Q: What does DFT-r2SCAN give for RhIr<sub>2</sub>Ga<sub>6</sub> (space group P-3m1)?
A: The atomic volume is 16.8 Å³ per atom.